DFT results

compound & space group & case & method & remark & result \\
\hline
AgHg2BS4 & Pmn21 & holes & r²SCAN + spin-orbit coupling & The undoped crystal's own electrons and holes change the coefficient by 10 μV/K or more up to 10¹⁸ per cm³ at 900 K, and the second set's often at heavier doping and lower temperature too. Those values hang on the gap, and on giving electrons and holes the same relaxation time. r2SCAN usually makes a gap too narrow. HSE06 gives these bands a gap of 1.63 eV & Seebeck coefficient S at T = 600 K and doping concentration 1e+18 cm⁻³ 681 uV/K; Seebeck coefficient S at T = 600 K and doping concentration 1e+19 cm⁻³ 484 uV/K; Seebeck coefficient S at T = 600 K and doping concentration 1e+20 cm⁻³ 291 uV/K; Seebeck coefficient S at T = 600 K and doping concentration 1e+21 cm⁻³ 126 uV/K \\
CuMg2AlSe4 & I-42m & electrons & HSE06 + spin-orbit coupling & - & Seebeck coefficient S at T = 600 K and doping concentration 1e+18 cm⁻³ -369 uV/K; Seebeck coefficient S at T = 600 K and doping concentration 1e+19 cm⁻³ -183 uV/K; Seebeck coefficient S at T = 600 K and doping concentration 1e+20 cm⁻³ -57 uV/K \\
Al4 Cd1 O7 & C2/c, no. 15 & conduction electrons & r²SCAN + spin-orbit coupling & - & Seebeck coefficient S at T = 600 K and doping concentration 1e+18 cm⁻³ -473 uV/K; Seebeck coefficient S at T = 600 K and doping concentration 1e+19 cm⁻³ -278 uV/K; Seebeck coefficient S at T = 600 K and doping concentration 1e+20 cm⁻³ -110 uV/K \\
half-Heusler TaCoSn & F-43m & electrons & HSE06 + spin-orbit coupling & - & Seebeck coefficient S at T = 600 K and doping concentration 1e+18 cm⁻³ -660 uV/K; Seebeck coefficient S at T = 600 K and doping concentration 1e+19 cm⁻³ -462 uV/K; Seebeck coefficient S at T = 600 K and doping concentration 1e+20 cm⁻³ -268 uV/K; Seebeck coefficient S at T = 600 K and doping concentration 1e+21 cm⁻³ -107 uV/K \\
MgCuAs & P4/nmm & holes & r²SCAN + spin-orbit coupling & The undoped crystal's own electrons and holes change the coefficient by 10 μV/K or more up to 10¹⁹ per cm³ at 300 K, up to 10²⁰ at 600 K and up to 10²⁰ at 900 K, and the second set's often at heavier doping and lower temperature too. Those values hang on the gap, and on giving electrons and holes the same relaxation time. r2SCAN usually makes a gap too narrow. HSE06 gives these bands a gap of 0.16 eV & Seebeck coefficient S at T = 600 K and doping concentration 1e+18 cm⁻³ 75 uV/K; Seebeck coefficient S at T = 600 K and doping concentration 1e+19 cm⁻³ 118 uV/K; Seebeck coefficient S at T = 600 K and doping concentration 1e+20 cm⁻³ 161 uV/K; Seebeck coefficient S at T = 600 K and doping concentration 1e+21 cm⁻³ 48 uV/K \\
CaY2S4 & Pnma & holes & r²SCAN + spin-orbit coupling & - & Seebeck coefficient S at T = 600 K and doping concentration 1e+18 cm⁻³ 599 uV/K; Seebeck coefficient S at T = 600 K and doping concentration 1e+19 cm⁻³ 401 uV/K; Seebeck coefficient S at T = 600 K and doping concentration 1e+20 cm⁻³ 210 uV/K; Seebeck coefficient S at T = 600 K and doping concentration 1e+21 cm⁻³ 60 uV/K \\
kiddcreekite (Cu$_{6}$SnWS$_{8}$) & - & conduction electrons & r²SCAN + spin-orbit coupling & The undoped crystal's own electrons and holes change the coefficient by 10 μV/K or more up to 10¹⁸ per cm³ at 900 K, and the second set's often at heavier doping and lower temperature too. Those values hang on the gap, and on giving electrons and holes the same relaxation time. r2SCAN usually makes a gap too narrow. HSE06 gives these bands a gap of 1.60 eV & Seebeck coefficient S at T = 600 K and doping concentration 1e+18 cm⁻³ -407 uV/K; Seebeck coefficient S at T = 600 K and doping concentration 1e+19 cm⁻³ -222 uV/K; Seebeck coefficient S at T = 600 K and doping concentration 1e+20 cm⁻³ -101 uV/K; Seebeck coefficient S at T = 600 K and doping concentration 1e+21 cm⁻³ -65 uV/K \\
SrSnS3 & Pnma & electrons & r²SCAN + spin-orbit coupling & The undoped crystal's own electrons and holes change the coefficient by 10 μV/K or more up to 10¹⁸ per cm³ at 900 K, and the second set's often at heavier doping and lower temperature too. Those values hang on the gap, and on giving electrons and holes the same relaxation time. r2SCAN usually makes a gap too narrow. HSE06 gives these bands a gap of 1.61 eV & Seebeck coefficient S at T = 600 K and doping concentration 1e+18 cm⁻³ -615 uV/K; Seebeck coefficient S at T = 600 K and doping concentration 1e+19 cm⁻³ -418 uV/K; Seebeck coefficient S at T = 600 K and doping concentration 1e+20 cm⁻³ -226 uV/K; Seebeck coefficient S at T = 600 K and doping concentration 1e+21 cm⁻³ -69 uV/K \\
TlC$_{3}$H$_{2}$S & P-1, no. 2 & conduction electrons & HSE06 + spin-orbit coupling & - & Seebeck coefficient S at T = 600 K and doping concentration 1e+18 cm⁻³ -606 uV/K; Seebeck coefficient S at T = 600 K and doping concentration 1e+19 cm⁻³ -410 uV/K; Seebeck coefficient S at T = 600 K and doping concentration 1e+20 cm⁻³ -234 uV/K; Seebeck coefficient S at T = 600 K and doping concentration 1e+21 cm⁻³ -97 uV/K \\
O3 Pt1 Sr1 & Cmcm, no. 63 & valence-band holes & HSE06 + spin-orbit coupling & - & Seebeck coefficient S at T = 600 K and doping concentration 1e+18 cm⁻³ 815 uV/K; Seebeck coefficient S at T = 600 K and doping concentration 1e+19 cm⁻³ 617 uV/K; Seebeck coefficient S at T = 600 K and doping concentration 1e+20 cm⁻³ 418 uV/K; Seebeck coefficient S at T = 600 K and doping concentration 1e+21 cm⁻³ 220 uV/K \\
O4 Ti1 Zr1 & I4$_{1}$/a, no. 88 & valence-band holes & r²SCAN + spin-orbit coupling & - & Seebeck coefficient S at T = 600 K and doping concentration 1e+18 cm⁻³ 786 uV/K; Seebeck coefficient S at T = 600 K and doping concentration 1e+19 cm⁻³ 588 uV/K; Seebeck coefficient S at T = 600 K and doping concentration 1e+20 cm⁻³ 392 uV/K; Seebeck coefficient S at T = 600 K and doping concentration 1e+21 cm⁻³ 210 uV/K \\
MgZn4O5 & P3m1 & holes & r²SCAN + spin-orbit coupling & - & Seebeck coefficient S at T = 600 K and doping concentration 1e+18 cm⁻³ 684 uV/K; Seebeck coefficient S at T = 600 K and doping concentration 1e+19 cm⁻³ 486 uV/K; Seebeck coefficient S at T = 600 K and doping concentration 1e+20 cm⁻³ 293 uV/K; Seebeck coefficient S at T = 600 K and doping concentration 1e+21 cm⁻³ 135 uV/K \\
Ba3CaSb2O9 & C2/c & electrons & r²SCAN + spin-orbit coupling & - & Seebeck coefficient S at T = 600 K and doping concentration 1e+18 cm⁻³ -485 uV/K; Seebeck coefficient S at T = 600 K and doping concentration 1e+19 cm⁻³ -290 uV/K; Seebeck coefficient S at T = 600 K and doping concentration 1e+20 cm⁻³ -119 uV/K \\
Be1 Cd1 Ge2 P4 & I-4, no. 82 & valence-band holes & HSE06 + spin-orbit coupling & - & Seebeck coefficient S at T = 600 K and doping concentration 1e+18 cm⁻³ 587 uV/K; Seebeck coefficient S at T = 600 K and doping concentration 1e+19 cm⁻³ 391 uV/K; Seebeck coefficient S at T = 600 K and doping concentration 1e+20 cm⁻³ 215 uV/K; Seebeck coefficient S at T = 600 K and doping concentration 1e+21 cm⁻³ 94 uV/K \\
Ca5 Se1 Te4 & Immm, no. 71 & valence-band holes & r²SCAN + spin-orbit coupling & - & Seebeck coefficient S at T = 600 K and doping concentration 1e+18 cm⁻³ 525 uV/K; Seebeck coefficient S at T = 600 K and doping concentration 1e+19 cm⁻³ 331 uV/K; Seebeck coefficient S at T = 600 K and doping concentration 1e+20 cm⁻³ 162 uV/K; Seebeck coefficient S at T = 600 K and doping concentration 1e+21 cm⁻³ 45 uV/K \\
As2 S1 Se2 & R3m, no. 160 & conduction electrons & r²SCAN + spin-orbit coupling & The undoped crystal's own electrons and holes change the coefficient by 10 μV/K or more up to 10¹⁹ per cm³ at 900 K, and the second set's often at heavier doping and lower temperature too. Those values hang on the gap, and on giving electrons and holes the same relaxation time. r2SCAN usually makes a gap too narrow. HSE06 gives these bands a gap of 0.97 eV & Seebeck coefficient S at T = 600 K and doping concentration 1e+18 cm⁻³ -560 uV/K; Seebeck coefficient S at T = 600 K and doping concentration 1e+19 cm⁻³ -374 uV/K; Seebeck coefficient S at T = 600 K and doping concentration 1e+20 cm⁻³ -197 uV/K; Seebeck coefficient S at T = 600 K and doping concentration 1e+21 cm⁻³ -108 uV/K \\
H2 O8 S2 Zn1 & P2$_{1}$/c, no. 14 & conduction electrons & HSE06 + spin-orbit coupling & - & Seebeck coefficient S at T = 600 K and doping concentration 1e+18 cm⁻³ -505 uV/K; Seebeck coefficient S at T = 600 K and doping concentration 1e+19 cm⁻³ -309 uV/K; Seebeck coefficient S at T = 600 K and doping concentration 1e+20 cm⁻³ -132 uV/K \\
Be1 K1 O4 P1 & Pna2$_{1}$, no. 33 & valence-band holes & HSE06 + spin-orbit coupling & - & Seebeck coefficient S at T = 600 K and doping concentration 1e+18 cm⁻³ 755 uV/K; Seebeck coefficient S at T = 600 K and doping concentration 1e+19 cm⁻³ 557 uV/K; Seebeck coefficient S at T = 600 K and doping concentration 1e+20 cm⁻³ 359 uV/K; Seebeck coefficient S at T = 600 K and doping concentration 1e+21 cm⁻³ 171 uV/K \\
P1 Ru1 Se1 & P2$_{1}$/c, no. 14 & valence-band holes & HSE06 + spin-orbit coupling & - & Seebeck coefficient S at T = 600 K and doping concentration 1e+18 cm⁻³ 563 uV/K; Seebeck coefficient S at T = 600 K and doping concentration 1e+19 cm⁻³ 368 uV/K; Seebeck coefficient S at T = 600 K and doping concentration 1e+20 cm⁻³ 183 uV/K; Seebeck coefficient S at T = 600 K and doping concentration 1e+21 cm⁻³ 75 uV/K \\
P & P-3m1, no. 164 & valence-band holes & HSE06 + spin-orbit coupling & - & Seebeck coefficient S at T = 600 K and doping concentration 1e+18 cm⁻³ 613 uV/K; Seebeck coefficient S at T = 600 K and doping concentration 1e+19 cm⁻³ 423 uV/K; Seebeck coefficient S at T = 600 K and doping concentration 1e+20 cm⁻³ 227 uV/K; Seebeck coefficient S at T = 600 K and doping concentration 1e+21 cm⁻³ 58 uV/K \\
La2 O7 Sb1 Sc1 & Imma, no. 74 & conduction electrons & HSE06 + spin-orbit coupling & - & Seebeck coefficient S at T = 600 K and doping concentration 1e+18 cm⁻³ -508 uV/K; Seebeck coefficient S at T = 600 K and doping concentration 1e+19 cm⁻³ -312 uV/K; Seebeck coefficient S at T = 600 K and doping concentration 1e+20 cm⁻³ -136 uV/K; Seebeck coefficient S at T = 600 K and doping concentration 1e+21 cm⁻³ -37 uV/K \\
C$_{5}$H$_{4}$Cl$_{2}$Cu$_{3}$N$_{3}$ & P2$_{1}$/m, no. 11 & valence-band holes & r²SCAN + spin-orbit coupling & The undoped crystal's own electrons and holes change the coefficient by 10 μV/K or more up to 10¹⁸ per cm³ at 600 K and up to 10²⁰ at 900 K, and the second set's often at heavier doping and lower temperature too. Those values, of which some even have their sign reversed, hang on the gap, and on giving electrons and holes the same relaxation time. r2SCAN usually makes a gap too narrow. HSE06 gives these bands a gap of 2.11 eV; The holes are so heavy that they may hop rather than move in bands, which the calculation assumes & Seebeck coefficient S at T = 600 K and doping concentration 1e+18 cm⁻³ 429 uV/K; Seebeck coefficient S at T = 600 K and doping concentration 1e+19 cm⁻³ 588 uV/K; Seebeck coefficient S at T = 600 K and doping concentration 1e+20 cm⁻³ 394 uV/K; Seebeck coefficient S at T = 600 K and doping concentration 1e+21 cm⁻³ 190 uV/K \\
Ba6 O18 W3 Y2 & R-3m, no. 166 & conduction electrons & r²SCAN + spin-orbit coupling & - & Seebeck coefficient S at T = 600 K and doping concentration 1e+18 cm⁻³ -752 uV/K; Seebeck coefficient S at T = 600 K and doping concentration 1e+19 cm⁻³ -553 uV/K; Seebeck coefficient S at T = 600 K and doping concentration 1e+20 cm⁻³ -354 uV/K; Seebeck coefficient S at T = 600 K and doping concentration 1e+21 cm⁻³ -150 uV/K \\
Ba1 O5 Pd1 Y2 & P4/mbm, no. 127 & valence-band holes & r²SCAN + spin-orbit coupling & - & Seebeck coefficient S at T = 600 K and doping concentration 1e+18 cm⁻³ 831 uV/K; Seebeck coefficient S at T = 600 K and doping concentration 1e+19 cm⁻³ 633 uV/K; Seebeck coefficient S at T = 600 K and doping concentration 1e+20 cm⁻³ 434 uV/K; Seebeck coefficient S at T = 600 K and doping concentration 1e+21 cm⁻³ 238 uV/K \\
In1 Sn1 Te1 & R-3m, no. 166 & valence-band holes & r²SCAN + spin-orbit coupling & The undoped crystal's own electrons and holes change the coefficient by 10 μV/K or more up to 10¹⁸ per cm³ at 300 K, up to 10¹⁹ at 600 K and up to 10¹⁹ at 900 K, and the second set's often at heavier doping and lower temperature too. Those values, of which some even have their sign reversed, hang on the gap, and on giving electrons and holes the same relaxation time. r2SCAN usually makes a gap too narrow. HSE06 gives these bands a gap of 0.20 eV & Seebeck coefficient S at T = 600 K and doping concentration 1e+18 cm⁻³ -11 uV/K; Seebeck coefficient S at T = 600 K and doping concentration 1e+19 cm⁻³ 178 uV/K; Seebeck coefficient S at T = 600 K and doping concentration 1e+20 cm⁻³ 108 uV/K \\
double perovskite Ba$_{2}$YTaO$_{6}$ & Fm-3m, no. 225 & conduction electrons & r²SCAN + spin-orbit coupling & - & Seebeck coefficient S at T = 600 K and doping concentration 1e+18 cm⁻³ -675 uV/K; Seebeck coefficient S at T = 600 K and doping concentration 1e+19 cm⁻³ -478 uV/K; Seebeck coefficient S at T = 600 K and doping concentration 1e+20 cm⁻³ -287 uV/K; Seebeck coefficient S at T = 600 K and doping concentration 1e+21 cm⁻³ -126 uV/K \\
O7 Sr3 Zr2 & I4/mmm, no. 139 & valence-band holes & r²SCAN + spin-orbit coupling & - & Seebeck coefficient S at T = 600 K and doping concentration 1e+18 cm⁻³ 747 uV/K; Seebeck coefficient S at T = 600 K and doping concentration 1e+19 cm⁻³ 549 uV/K; Seebeck coefficient S at T = 600 K and doping concentration 1e+20 cm⁻³ 354 uV/K; Seebeck coefficient S at T = 600 K and doping concentration 1e+21 cm⁻³ 182 uV/K \\
rhombohedral AgSbTe$_{2}$ & - & valence-band holes & HSE06 + spin-orbit coupling & - & Seebeck coefficient S at T = 600 K and doping concentration 1e+18 cm⁻³ 27 uV/K; Seebeck coefficient S at T = 600 K and doping concentration 1e+19 cm⁻³ 29 uV/K; Seebeck coefficient S at T = 600 K and doping concentration 1e+20 cm⁻³ 43 uV/K; Seebeck coefficient S at T = 600 K and doping concentration 1e+21 cm⁻³ 71 uV/K \\
Bi1 Cu1 O2 & P2$_{1}$/m, no. 11 & valence-band holes & r²SCAN + spin-orbit coupling & The undoped crystal's own electrons and holes change the coefficient by 10 μV/K or more up to 10¹⁹ per cm³ at 900 K, and the second set's often at heavier doping and lower temperature too. Those values, of which some even have their sign reversed, hang on the gap, and on giving electrons and holes the same relaxation time. r2SCAN usually makes a gap too narrow. HSE06 gives these bands a gap of 1.75 eV & Seebeck coefficient S at T = 600 K and doping concentration 1e+18 cm⁻³ 769 uV/K; Seebeck coefficient S at T = 600 K and doping concentration 1e+19 cm⁻³ 572 uV/K; Seebeck coefficient S at T = 600 K and doping concentration 1e+20 cm⁻³ 376 uV/K; Seebeck coefficient S at T = 600 K and doping concentration 1e+21 cm⁻³ 190 uV/K \\
BiCuSF2 & Cmcm & holes & r²SCAN + spin-orbit coupling & - & Seebeck coefficient S at T = 600 K and doping concentration 1e+18 cm⁻³ 732 uV/K; Seebeck coefficient S at T = 600 K and doping concentration 1e+19 cm⁻³ 535 uV/K; Seebeck coefficient S at T = 600 K and doping concentration 1e+20 cm⁻³ 342 uV/K; Seebeck coefficient S at T = 600 K and doping concentration 1e+21 cm⁻³ 171 uV/K \\
O7 Si2 Sr1 Zr1 & P2$_{1}$/c, no. 14 & valence-band holes & r²SCAN + spin-orbit coupling & The holes are so heavy that they may hop rather than move in bands, which the calculation assumes & Seebeck coefficient S at T = 600 K and doping concentration 1e+18 cm⁻³ 750 uV/K; Seebeck coefficient S at T = 600 K and doping concentration 1e+19 cm⁻³ 552 uV/K; Seebeck coefficient S at T = 600 K and doping concentration 1e+20 cm⁻³ 354 uV/K; Seebeck coefficient S at T = 600 K and doping concentration 1e+21 cm⁻³ 159 uV/K \\
CaPd3O4 & Pm-3n & electrons & r²SCAN + spin-orbit coupling & The undoped crystal's own electrons and holes change the coefficient by 10 μV/K or more up to 10²⁰ per cm³ at 300 K, up to 10²¹ at 600 K and up to 10²¹ at 900 K, and the second set's often at heavier doping and lower temperature too. Those values, of which some even have their sign reversed, hang on the overlap, and on giving electrons and holes the same relaxation time. r2SCAN can close a real gap & Seebeck coefficient S at T = 600 K and doping concentration 1e+18 cm⁻³ 19 uV/K; Seebeck coefficient S at T = 600 K and doping concentration 1e+19 cm⁻³ 18 uV/K; Seebeck coefficient S at T = 600 K and doping concentration 1e+20 cm⁻³ 6 uV/K; Seebeck coefficient S at T = 600 K and doping concentration 1e+21 cm⁻³ -55 uV/K \\